DFT results

Sc$_{6}$Ge$_{2}$SiS$_{3}$ (space group C2/m) by r2SCAN -> elastic constant (C46) -18.0 GPa